Simulation summary

crystal, system, functional, remark, "energy difference from the polar Pca2_1 film, E − E_film(Pca2_1) [meV per formula unit]"
polar orthorhombic (Pca21) HfO2 with Sc on 12.5% of the cation sites and compensating vacancies on 3.12% of the O sites, "clamped to the polar phase's (111) plane at +2% biaxial strain, in its own lowest orientation, one quasi-random Hf28Sc4O62 cell", HSE06 on r²SCAN+rVV10 geometries, not checked against measurements, 0.0